| compound | space group | method | remark | bulk over shear modulus | longitudinal sound speed [km/s] | transverse sound speed [km/s] | mean sound speed [km/s] | Debye temperature [K] | minimum lattice thermal conductivity [W/(m K)] |
|---|---|---|---|---|---|---|---|---|---|
| rhombohedral NiIr3B3 | R-3 | r2SCAN | metallic, and in good metals electrons carry most of the heat | 3.35 | 4.99 | 2.30 | 2.60 | 348 | 1.1 |
| tetragonal Mn2ZnIn | P4/mmm | r2SCAN | metallic, and in good metals electrons carry most of the heat | 1.73 | 4.37 | 2.50 | 2.78 | 325 | 0.81 |
| monoclinic C20H22O4 | C2 | r2SCAN+rVV10 | - | 2.47 | 3.68 | 1.89 | 2.11 | 304 | 0.97 |
| La2ZrIr4Ga3 | P-4m2 | r2SCAN | metallic, and in good metals electrons carry most of the heat | 3.70 | 4.05 | 1.80 | 2.04 | 224 | 0.58 |
| MgAuF6 | R-3 | r2SCAN | - | 1.35 | 3.52 | 2.15 | 2.37 | 303 | 0.80 |
| monoclinic K4Na2TeO6 | P21/c | r2SCAN | - | 1.97 | 5.10 | 2.81 | 3.13 | 375 | 0.96 |
| monoclinic Y2Ag3BiSe6 | C2/m | r2SCAN | - | 3.43 | 3.55 | 1.63 | 1.83 | 188 | 0.45 |
| orthorhombic MgMnZrS4 | Imma | r2SCAN | - | 2.89 | 5.58 | 2.72 | 3.05 | 326 | 0.79 |
| tetragonal MgNiRh4Ga2 | P4/mmm | r2SCAN | metallic, and in good metals electrons carry most of the heat | 1.98 | 5.78 | 3.18 | 3.54 | 443 | 1.2 |
| thiospinel Ni2CoS4 | Fd-3m | r2SCAN | metallic, and in good metals electrons carry most of the heat | 1.97 | 5.59 | 3.08 | 3.43 | 411 | 1.1 |
| orthorhombic URu2Al10 | Cmcm | r2SCAN | metallic, and in good metals electrons carry most of the heat | 1.58 | 6.35 | 3.72 | 4.13 | 487 | 1.2 |
| orthorhombic Sr3Zn4Ge4 | Immm | r2SCAN | metallic, and in good metals electrons carry most of the heat | 1.36 | 4.52 | 2.75 | 3.04 | 321 | 0.70 |